DFT results

Ruddlesden-Popper barium orthostannate in I4/mmm, tetragonal (ε_biax = -0.8% in the (001) plane) was studied in rigid-ion Morse (force field), where its energy relative to the unstrained cell equals 1.448 meV/atom and its mean in-plane stress, positive in tension equals -1.803 GPa.

Sr2Au3Ge in R-3m was studied in HSE06, where its density of states within about 0.2 eV of the Fermi level equals 0.354 states/eV per atom.

BiAsSe in C2/m, monoclinic (pressure: 1 GPa) was studied in LDA (VWN), where its theoretical band gap equals 0.00 eV.

Within MACE-MPA-0+D3(BJ) (machine-learned potential), TlGaSSe in R3m, rhombohedral is found to have a formation energy of -0.37 eV/atom.

Hf8In in I4/mmm was studied in r2SCAN, where its theoretical band gap equals 0.00 eV.

Ba₃MgCd₂O₆ in C2, monoclinic was studied in vdW-DF-cx (remark: doubtful: it includes the strain energy of another functional's geometry), where its formation energy equals -2.20 eV/atom.

Within OFR2, BaPtSn in P6̄m2, hexagonal is found to have a formation energy of -0.80 eV/atom.

SrMg2P2 in P-3m1 (+0.8% uniaxial strain along [0001]) was studied in HSE06, where its theoretical smallest direct gap equals 2.962 eV.

Si₃GeO₈ in Pmmm, orthorhombic was studied in r2SCANh, where its theoretical smallest direct gap equals 5.954 eV.

Within optB86b-vdW, KAgAcScSe₄ in P2/m, monoclinic is found to have a theoretical band gap of 1.14 eV.

InGa₅P₅Sb in P3m1, trigonal was studied in GFN1-xTB (tight binding), where its lowest optical phonon at the zone centre (negative if imaginary) equals 27.37 cm⁻¹.

Ca₂AlBiO₆ in I4/m, tetragonal was studied in r2SCAN+D3(BJ) (remark: doubtful), where its hole mass (harmonic mean over directions) equals 1.774 m_e.

Rb₂Au₆SiGe in R3m, rhombohedral was studied in r2SCAN, where its highest zone-centre vibration of the computed cell equals 318.1 cm⁻¹ and its energy of mixing from RbAu3Si and RbAu3Ge in the R3m structure equals -1.571 meV/atom.

HfCo2ZnGe2 in P-3m1 was studied in PBEsol, where its formation energy equals -0.38 eV/atom.

Within PET-MAD-S 1.6 (machine-learned potential), Cd₃Zn₂Se₄Te in Cm, monoclinic (pressure: 4 GPa) is found to have a volume of 25.5 Å³/atom.

Within PBEsol, K₂Li₂SnTe₄ in Fmm2, orthorhombic (remark: without LO-TO splitting) is found to have a highest zone-center phonon of 373 cm-1.